Calculated properties

compound	system	method	remark	⟨d⟩ of the stretching bonds [Å]	axial component of the bond's Cartesian interatomic force constant [eV/Å²]	H-bond length d(H···O) [Å]
α-cristobalite SiO2(101) with 4.9 single silanols per nm²	band of the O-H stretch of hydrogen-bonded OH bonded to Si (the higher in wavenumber of 2 such; one mode per cell) at the reacting site after the step O-MoCl4* + H2O → O-MoCl3(OH)* + HCl (earlier: MoCl5 binds at O-H and loses Cl as HCl), 1.6 nm² cell	r2SCAN+rVV10	the product may have lower forms	0.969	45.7	1.99